Task: estimate the DD-RSH-CAM result for Ge on As's site in Al2SbAs (P-4m2) (an ordered alloy).
Answer: distance from the Ge atom to its nearest neighbour, Al (charge 0) 2.46 Å and displacement of the Ge atom from the lattice site (charge 0) 0.03 Å